Calculated properties

* gaseous Ru(cod), name: (1,5-cyclooctadiene)ruthenium: G0W0@ωB97X-D3(BJ)//ωB97X-D3(BJ) (remark: not checked against measurements) binding energy of occupied level 1 (counted from the highest, with levels of like energy grouped) 6.3 eV, binding energy of occupied level 2 (counted from the highest, with levels of like energy grouped) 7.2 eV, binding energy of occupied level 3 (counted from the highest, with levels of like energy grouped) 7.9 eV, binding energy of occupied level 4 (counted from the highest, with levels of like energy grouped) 9.1 eV, binding energy of occupied level 5 (counted from the highest, with levels of like energy grouped) 9.2 eV, binding energy of occupied level 6 (counted from the highest, with levels of like energy grouped) 10.9 eV
* gaseous Rh(OH), name: hydroxorhodium: G0W0@ωB97X-D3(BJ)//ωB97X-D3(BJ) (remark: not checked against measurements) binding energy of occupied level 1 (counted from the highest, with levels of like energy grouped) 8.2 eV, binding energy of occupied level 2 (counted from the highest, with levels of like energy grouped) 8.5 eV, binding energy of occupied level 3 (counted from the highest, with levels of like energy grouped) 8.6 eV, binding energy of occupied level 4 (counted from the highest, with levels of like energy grouped) 9.1 eV, binding energy of occupied level 5 (counted from the highest, with levels of like energy grouped) 9.4 eV, binding energy of occupied level 6 (counted from the highest, with levels of like energy grouped) 10.4 eV
* gaseous MoMeCl2, name: dichloro(methyl)molybdenum: G0W0@ωB97X-D3(BJ)//ωB97X-D3(BJ) (remark: not checked against measurements) binding energy of occupied level 1 (counted from the highest, with levels of like energy grouped) 8.7 eV, binding energy of occupied level 2 (counted from the highest, with levels of like energy grouped) 9.2 eV, binding energy of occupied level 3 (counted from the highest, with levels of like energy grouped) 9.2 eV, binding energy of occupied level 4 (counted from the highest, with levels of like energy grouped) 11.0 eV, binding energy of occupied level 5 (counted from the highest, with levels of like energy grouped) 11.2 eV, binding energy of occupied level 6 (counted from the highest, with levels of like energy grouped) 11.9 eV
* gaseous RhCp(C2Me2), name: (2-butyne)(cyclopentadienyl)rhodium: G0W0@ωB97X-D3(BJ)//ωB97X-D3(BJ) (remark: not checked against measurements) binding energy of occupied level 1 (counted from the highest, with levels of like energy grouped) 7.8 eV, binding energy of occupied level 2 (counted from the highest, with levels of like energy grouped) 7.9 eV, binding energy of occupied level 3 (counted from the highest, with levels of like energy grouped) 8.1 eV, binding energy of occupied level 4 (counted from the highest, with levels of like energy grouped) 8.3 eV, binding energy of occupied level 5 (counted from the highest, with levels of like energy grouped) 8.7 eV, binding energy of occupied level 6 (counted from the highest, with levels of like energy grouped) 9.9 eV
* gaseous HfCp2, name: bis(cyclopentadienyl)hafnium: G0W0@ωB97X-D3(BJ)//ωB97X-D3(BJ) (remark: not checked against measurements; a ground state's spin is unsure) binding energy of occupied level 1 (counted from the highest, with levels of like energy grouped) 5.3 eV, binding energy of occupied level 2 (counted from the highest, with levels of like energy grouped) 5.5 eV, binding energy of occupied level 3 (counted from the highest, with levels of like energy grouped) 8.5 eV, binding energy of occupied level 4 (counted from the highest, with levels of like energy grouped) 8.8 eV, binding energy of occupied level 5 (counted from the highest, with levels of like energy grouped) 9.0 eV, binding energy of occupied level 6 (counted from the highest, with levels of like energy grouped) 9.3 eV
* gaseous As(NH2)3, name: triaminoarsine: G0W0@ωB97X-D3(BJ)//ωB97X-D3(BJ) binding energy of occupied level 1 (counted from the highest, with levels of like energy grouped) 9.0 eV, binding energy of occupied level 2 (counted from the highest, with levels of like energy grouped) 9.4 eV, binding energy of occupied level 3 (counted from the highest, with levels of like energy grouped) 10.9 eV, binding energy of occupied level 4 (counted from the highest, with levels of like energy grouped) 11.6 eV, binding energy of occupied level 5 (counted from the highest, with levels of like energy grouped) 13.2 eV, binding energy of occupied level 6 (counted from the highest, with levels of like energy grouped) 14.2 eV
* gaseous InH3(PMe3), name: trihydrido(trimethylphosphine)indium: G0W0@ωB97X-D3(BJ)//ωB97X-D3(BJ) binding energy of occupied level 1 (counted from the highest, with levels of like energy grouped) 9.4 eV
* gaseous TiCl3(OtBu), name: (tert-butoxo)trichlorotitanium: G0W0@ωB97X-D3(BJ)//ωB97X-D3(BJ) (remark: not checked against measurements) binding energy of occupied level 1 (counted from the highest, with levels of like energy grouped) 11.2 eV, binding energy of occupied level 2 (counted from the highest, with levels of like energy grouped) 11.3 eV, binding energy of occupied level 3 (counted from the highest, with levels of like energy grouped) 12.1 eV, binding energy of occupied level 4 (counted from the highest, with levels of like energy grouped) 12.2 eV, binding energy of occupied level 5 (counted from the highest, with levels of like energy grouped) 12.5 eV, binding energy of occupied level 6 (counted from the highest, with levels of like energy grouped) 12.9 eV
* gaseous BMe3(PH3), name: trimethyl(phosphine)boron: G0W0@ωB97X-D3(BJ)//ωB97X-D3(BJ) binding energy of occupied level 1 (counted from the highest, with levels of like energy grouped) 10.2 eV, binding energy of occupied level 2 (counted from the highest, with levels of like energy grouped) 10.3 eV, binding energy of occupied level 3 (counted from the highest, with levels of like energy grouped) 12.6 eV, binding energy of occupied level 4 (counted from the highest, with levels of like energy grouped) 12.9 eV, binding energy of occupied level 5 (counted from the highest, with levels of like energy grouped) 13.7 eV, binding energy of occupied level 6 (counted from the highest, with levels of like energy grouped) 14.2 eV
* gaseous AlCl(NH2), name: amidochloroaluminium: G0W0@ωB97X-D3(BJ)//ωB97X-D3(BJ) (remark: not checked against measurements) binding energy of occupied level 1 (counted from the highest, with levels of like energy grouped) 8.6 eV, binding energy of occupied level 2 (counted from the highest, with levels of like energy grouped) 10.4 eV, binding energy of occupied level 3 (counted from the highest, with levels of like energy grouped) 12.0 eV, binding energy of occupied level 4 (counted from the highest, with levels of like energy grouped) 13.2 eV, binding energy of occupied level 5 (counted from the highest, with levels of like energy grouped) 13.5 eV, binding energy of occupied level 6 (counted from the highest, with levels of like energy grouped) 15.1 eV
* gaseous AlMeCl2, name: dichloro(methyl)aluminium: G0W0@ωB97X-D3(BJ)//ωB97X-D3(BJ) binding energy of occupied level 1 (counted from the highest, with levels of like energy grouped) 11.5 eV
* gaseous SiCl3(OH), name: trichloro(hydroxy)silane: G0W0@ωB97X-D3(BJ)//ωB97X-D3(BJ) binding energy of occupied level 1 (counted from the highest, with levels of like energy grouped) 12.0 eV, binding energy of occupied level 2 (counted from the highest, with levels of like energy grouped) 12.2 eV, binding energy of occupied level 3 (counted from the highest, with levels of like energy grouped) 12.3 eV, binding energy of occupied level 4 (counted from the highest, with levels of like energy grouped) 13.1 eV, binding energy of occupied level 5 (counted from the highest, with levels of like energy grouped) 13.6 eV, binding energy of occupied level 6 (counted from the highest, with levels of like energy grouped) 14.3 eV
* gaseous OsMe, name: methylosmium: G0W0@ωB97X-D3(BJ)//ωB97X-D3(BJ) (remark: not checked against measurements) binding energy of occupied level 1 (counted from the highest, with levels of like energy grouped) 7.2 eV, binding energy of occupied level 2 (counted from the highest, with levels of like energy grouped) 7.3 eV, binding energy of occupied level 3 (counted from the highest, with levels of like energy grouped) 8.7 eV, binding energy of occupied level 4 (counted from the highest, with levels of like energy grouped) 8.8 eV, binding energy of occupied level 5 (counted from the highest, with levels of like energy grouped) 9.5 eV, binding energy of occupied level 6 (counted from the highest, with levels of like energy grouped) 9.9 eV
* gaseous SbH, name: antimony monohydride: G0W0@ωB97X-D3(BJ)//ωB97X-D3(BJ) (remark: not checked against measurements) binding energy of occupied level 1 (counted from the highest, with levels of like energy grouped) 8.9 eV, binding energy of occupied level 2 (counted from the highest, with levels of like energy grouped) 10.8 eV, binding energy of occupied level 3 (counted from the highest, with levels of like energy grouped) 11.5 eV, binding energy of occupied level 4 (counted from the highest, with levels of like energy grouped) 16.5 eV, binding energy of occupied level 5 (counted from the highest, with levels of like energy grouped) 17.9 eV
* gaseous As(OEt), name: ethoxoarsenic: G0W0@ωB97X-D3(BJ)//ωB97X-D3(BJ) (remark: not checked against measurements) binding energy of occupied level 1 (counted from the highest, with levels of like energy grouped) 8.3 eV, binding energy of occupied level 2 (counted from the highest, with levels of like energy grouped) 8.8 eV, binding energy of occupied level 3 (counted from the highest, with levels of like energy grouped) 11.0 eV, binding energy of occupied level 4 (counted from the highest, with levels of like energy grouped) 11.3 eV, binding energy of occupied level 5 (counted from the highest, with levels of like energy grouped) 11.7 eV, binding energy of occupied level 6 (counted from the highest, with levels of like energy grouped) 11.7 eV
* gaseous MoO2F2, name: difluorodioxomolybdenum: G0W0@ωB97X-D3(BJ)//ωB97X-D3(BJ) (remark: not checked against measurements) binding energy of occupied level 1 (counted from the highest, with levels of like energy grouped) 12.6 eV, binding energy of occupied level 2 (counted from the highest, with levels of like energy grouped) 13.7 eV, binding energy of occupied level 3 (counted from the highest, with levels of like energy grouped) 14.3 eV, binding energy of occupied level 4 (counted from the highest, with levels of like energy grouped) 14.9 eV, binding energy of occupied level 5 (counted from the highest, with levels of like energy grouped) 15.5 eV, binding energy of occupied level 6 (counted from the highest, with levels of like energy grouped) 15.8 eV
* gaseous AlI2, name: aluminium diiodide: G0W0@ωB97X-D3(BJ)//ωB97X-D3(BJ) (remark: not checked against measurements) binding energy of occupied level 1 (counted from the highest, with levels of like energy grouped) 8.3 eV, binding energy of occupied level 2 (counted from the highest, with levels of like energy grouped) 9.9 eV, binding energy of occupied level 3 (counted from the highest, with levels of like energy grouped) 10.1 eV, binding energy of occupied level 4 (counted from the highest, with levels of like energy grouped) 10.5 eV, binding energy of occupied level 5 (counted from the highest, with levels of like energy grouped) 10.8 eV, binding energy of occupied level 6 (counted from the highest, with levels of like energy grouped) 11.2 eV
* gaseous GeCl2(NH2), name: amidodichlorogermanium: G0W0@ωB97X-D3(BJ)//ωB97X-D3(BJ) (remark: not checked against measurements) binding energy of occupied level 1 (counted from the highest, with levels of like energy grouped) 9.0 eV, binding energy of occupied level 2 (counted from the highest, with levels of like energy grouped) 10.8 eV, binding energy of occupied level 3 (counted from the highest, with levels of like energy grouped) 11.5 eV, binding energy of occupied level 4 (counted from the highest, with levels of like energy grouped) 11.7 eV, binding energy of occupied level 5 (counted from the highest, with levels of like energy grouped) 12.1 eV, binding energy of occupied level 6 (counted from the highest, with levels of like energy grouped) 12.6 eV
* gaseous CoOF2, name: difluorooxocobalt: G0W0@ωB97X-D3(BJ)//ωB97X-D3(BJ) (remark: not checked against measurements) binding energy of occupied level 1 (counted from the highest, with levels of like energy grouped) 12.7 eV, binding energy of occupied level 2 (counted from the highest, with levels of like energy grouped) 12.9 eV, binding energy of occupied level 3 (counted from the highest, with levels of like energy grouped) 13.2 eV, binding energy of occupied level 4 (counted from the highest, with levels of like energy grouped) 13.5 eV, binding energy of occupied level 5 (counted from the highest, with levels of like energy grouped) 14.0 eV, binding energy of occupied level 6 (counted from the highest, with levels of like energy grouped) 14.1 eV
* gaseous TeBr2, name: tellurium dibromide: G0W0@ωB97X-D3(BJ)//ωB97X-D3(BJ) binding energy of occupied level 1 (counted from the highest, with levels of like energy grouped) 8.5 eV
* gaseous NbOBr3, name: tribromooxoniobium: G0W0@ωB97X-D3(BJ)//ωB97X-D3(BJ) (remark: not checked against measurements) binding energy of occupied level 1 (counted from the highest, with levels of like energy grouped) 11.1 eV, binding energy of occupied level 2 (counted from the highest, with levels of like energy grouped) 11.2 eV, binding energy of occupied level 3 (counted from the highest, with levels of like energy grouped) 11.6 eV, binding energy of occupied level 4 (counted from the highest, with levels of like energy grouped) 12.0 eV, binding energy of occupied level 5 (counted from the highest, with levels of like energy grouped) 12.8 eV, binding energy of occupied level 6 (counted from the highest, with levels of like energy grouped) 13.0 eV
* gaseous PMe2(SiMe3), name: dimethyl(trimethylsilyl)phosphine: G0W0@ωB97X-D3(BJ)//ωB97X-D3(BJ) binding energy of occupied level 1 (counted from the highest, with levels of like energy grouped) 8.3 eV, binding energy of occupied level 2 (counted from the highest, with levels of like energy grouped) 10.1 eV, binding energy of occupied level 3 (counted from the highest, with levels of like energy grouped) 11.0 eV, binding energy of occupied level 4 (counted from the highest, with levels of like energy grouped) 11.8 eV, binding energy of occupied level 5 (counted from the highest, with levels of like energy grouped) 13.6 eV, binding energy of occupied level 6 (counted from the highest, with levels of like energy grouped) 14.0 eV
* gaseous BH2(OH2), name: aquadihydridoboron: G0W0@ωB97X-D3(BJ)//ωB97X-D3(BJ) (remark: not checked against measurements) binding energy of occupied level 1 (counted from the highest, with levels of like energy grouped) 6.7 eV, binding energy of occupied level 2 (counted from the highest, with levels of like energy grouped) 11.9 eV, binding energy of occupied level 3 (counted from the highest, with levels of like energy grouped) 12.2 eV, binding energy of occupied level 4 (counted from the highest, with levels of like energy grouped) 13.9 eV, binding energy of occupied level 5 (counted from the highest, with levels of like energy grouped) 14.4 eV, binding energy of occupied level 6 (counted from the highest, with levels of like energy grouped) 16.0 eV
* gaseous LaF, name: lanthanum monofluoride: G0W0@ωB97X-D3(BJ)//ωB97X-D3(BJ) (remark: not checked against measurements; spin-contaminated) binding energy of occupied level 1 (counted from the highest, with levels of like energy grouped) 5.8 eV, binding energy of occupied level 2 (counted from the highest, with levels of like energy grouped) 13.8 eV, binding energy of occupied level 3 (counted from the highest, with levels of like energy grouped) 26.3 eV, binding energy of occupied level 4 (counted from the highest, with levels of like energy grouped) 26.8 eV, binding energy of occupied level 5 (counted from the highest, with levels of like energy grouped) 34.9 eV